Computed values

Within r2SCAN, Mg3CuZn2 (space group No. 65) is found to have an unscreened Drude ħω_p of 8.20 eV, a lowest principal unscreened plasma frequency of 8.02 eV, a lowest plasmon frequency of 12.25 eV, a −Re(ε)/Im(ε) at a wavelength of 633 nm of 2.4, an α_s (opaque sample) of 15 % and a daylight transmittance of a 10 nm film of 22 %.
Within r2SCAN+rVV10, LiTlZnTe2 (space group C2/m) is found to have a number of electrons in occupied 6s states per Tl atom of 1.9, an occupied Tl 6s band center relative to the valence band maximum of -4.81 eV, a number of electrons in occupied 6p states per Tl atom of 1.1, a number of electrons in occupied 3d states per Zn atom of 10, an occupied Zn 3d band center relative to the valence band maximum of -6.85 eV and a number of electrons in occupied 5s states per Te atom of 1.8.
NaOsBr5 (space group No. 15) was studied in r2SCAN+rVV10, where its V/N equals 28 Å^3/atom.
TlMnVCl6 (space group No. 5) was studied in r2SCAN+U+rVV10 shifted to the HSE06 gap, where its calculated absorption onset energy minus bandgap equals 0.08 eV, its direct absorption edge (α = 10 μm⁻¹) equals 4.60 eV, its α_direct at λ = 589 nm equals 0.00 per μm and its ideal solar cell efficiency for a 0.5 μm thick absorber with direct absorption only equals 13.9 %.
Ba5Si2Bi (space group I4/mcm) was studied in r2SCAN, where its mean Ba Bader volume equals 33.8 Å^3, its mean Si Bader volume equals 41.5 Å^3 and its mean Bi Bader volume equals 60.8 Å^3.
KGd2CuS4 (space group Cmcm) was studied in r2SCAN, where its maximum integrated spin magnetization within an atomic sphere equals 6.95 Bohr magnetons and its energy difference E_non-AM − E_AM between the most stable non-altermagnetic and altermagnetic orders equals -3.3 meV per magnetic atom.
YNi2IrB (space group No. 123) was studied in r2SCAN, where its shear modulus equals 56.6 GPa, its elastic modulus (E) equals 154 GPa, its ν equals 0.36, its mass density equals 10 g/cc, its bulk modulus B equals 176 GPa and its elastic anisotropy index Aᵁ equals 2.2.
ScRuSb (space group P-62m) was studied in r2SCAN, where its CIELAB lightness equals 75, its redness (a*) equals -2, its CIELAB b* equals -1 and its colour coordinate C* (CIELAB) equals 3.